When an O atom (bonded to 4 In; to 3 In without the defect; 3.03 Å from the defect) at interstitial H (charge -1; as H on metal; nearest metals In at 1.8 Å, In at 3.1 Å, In at 3.4 Å, In at 3.5 Å and In at 3.5 Å) in In-Ga-Zn oxide (amorphous, 4:1:1 metal atomic ratio) is calculated with r2SCAN (remark: not checked against measurements; a learned potential made the glass; usually not the lowest form at this charge; without the cell's charged background, about 0.2 eV higher per unit of positive charge; with the core hole its sign may differ), the initial-state O 1s binding-energy shift (relative to its element's mean in the defect-free film) is 0.05 eV and the initial-state O 1s binding-energy shift (relative to the same atom without the defect) is -0.04 eV. When an O atom (bonded to 3 Ga; 3.90 Å from the defect) at an O vacancy with two H 3.5 and 4.1 Å away (charge 0; as two H on metals; the missing O was bonded to 1 In and 2 Ga; the metals nearest to the vacant site are Ga at 2.0 Å, In at 2.0 Å, Ga at 2.3 Å, In at 3.0 Å and In at 3.5 Å) in amorphous In-Ga oxide (In:Ga = 1:2) is calculated with r2SCAN (remark: not checked against measurements; a learned potential made the glass; with the core hole its sign may differ), the initial-state O 1s binding-energy shift (relative to its element's mean in the defect-free film) is 0.50 eV and the initial-state O 1s binding-energy shift (relative to the same atom without the defect) is -0.05 eV. We ran r2SCAN on an O atom (bonded to 2 In and 1 Ga; 3.61 Å from the defect) at an O vacancy (charge +2; the missing O was bonded to 3 In; nearest metals In at 2.0 Å, In at 2.3 Å, In at 2.4 Å, Ga at 3.1 Å and Ga at 3.4 Å) in amorphous In-Ga-Zn oxide (In:Ga:Zn = 3:2:1) (remark: not checked against measurements; a learned potential made the glass; without the cell's charged background, about 0.2 eV higher per unit of positive charge; with the core hole its sign may differ) and found that its initial-state O 1s binding-energy shift (relative to its element's mean in the defect-free film) is -0.41 eV and its initial-state O 1s binding-energy shift (relative to the same atom without the defect) is -0.01 eV. When an O atom (bonded to 1 In and 2 Ga; 3.41 Å from the defect) at interstitial H (charge -1; as a hydroxyl; nearest metals Ga at 2.4 Å, In at 2.5 Å, Ga at 2.7 Å, Zn at 2.7 Å and In at 2.7 Å) in In-Ga-Zn oxide (amorphous, 2:1:1 metal atomic ratio) is calculated with r2SCAN (remark: not checked against measurements; a learned potential made the glass; metals trap two of the electrons, and in HSE06 such forms are almost never as stable as charge +1; includes a lasting rearrangement of the glass; without the cell's charged background, about 0.2 eV higher per unit of positive charge; with the core hole its sign may differ), the initial-state O 1s binding-energy shift (relative to its element's mean in the defect-free film) is -0.14 eV and the initial-state O 1s binding-energy shift (relative to the same atom without the defect) is -0.10 eV. We ran r2SCAN on an O atom (bonded to 4 In; 3.10 Å from the defect) at interstitial H (charge +1; as a hydroxyl; nearest metals In at 2.6 Å, In at 2.6 Å, In at 2.6 Å, In at 2.7 Å and Zn at 2.8 Å) in amorphous indium zinc oxide with an atomic In:Zn ratio of 2:1 (remark: not checked against measurements; a learned potential made the glass; includes a lasting rearrangement of the glass; without the cell's charged background, about 0.2 eV higher per unit of positive charge; with the core hole its sign may differ) and found that its initial-state O 1s binding-energy shift (relative to its element's mean in the defect-free film) is 0.37 eV and its initial-state O 1s binding-energy shift (relative to the same atom without the defect) is -0.15 eV. When an O atom (bonded to 1 Ga and 2 Zn; 3.26 Å from the defect) at interstitial H (charge -1; as H on metal; nearest metals Zn at 1.6 Å, Zn at 1.7 Å, Zn at 2.5 Å, Zn at 3.0 Å and Ga at 3.0 Å) in amorphous gallium zinc oxide with an atomic Ga:Zn ratio of 1:5 is calculated with r2SCAN (remark: not checked against measurements; a learned potential made the glass; usually not the lowest form at this charge; includes a lasting rearrangement of the glass; without the cell's charged background, about 0.2 eV higher per unit of positive charge; with the core hole its sign may differ), the initial-state O 1s binding-energy shift (relative to its element's mean in the defect-free film) is -0.13 eV and the initial-state O 1s binding-energy shift (relative to the same atom without the defect) is 0.00 eV. We ran r2SCAN on an O atom (bonded to 3 Ga; 3.40 Å from the defect) at interstitial H (charge +1; as a hydroxyl; nearest metals Ga at 2.4 Å, Ga at 2.5 Å, Zn at 2.8 Å, Zn at 2.8 Å and Ga at 3.0 Å) in amorphous gallium zinc oxide with an atomic Ga:Zn ratio of 1:1 (remark: not checked against measurements; a learned potential made the glass; without the cell's charged background, about 0.2 eV higher per unit of positive charge; with the core hole its sign may differ) and found that its initial-state O 1s binding-energy shift (relative to its element's mean in the defect-free film) is 0.37 eV and its initial-state O 1s binding-energy shift (relative to the same atom without the defect) is 0.22 eV. When an O atom (bonded to 2 In and 1 Zn; 3.76 Å from the defect) at an O vacancy holding two H (charge 0; as two H on metals; the missing O was bonded to 2 In and 2 Zn; nearest metals In at 2.1 Å, Zn at 2.2 Å, Zn at 2.4 Å, In at 2.8 Å and Zn at 3.0 Å) in amorphous indium zinc oxide with an atomic In:Zn ratio of 1:2 is calculated with r2SCAN (remark: not checked against measurements; a learned potential made the glass; includes a lasting rearrangement of the glass; with the core hole its sign may differ), the initial-state O 1s binding-energy shift (relative to its element's mean in the defect-free film) is -0.03 eV and the initial-state O 1s binding-energy shift (relative to the same atom without the defect) is 0.18 eV.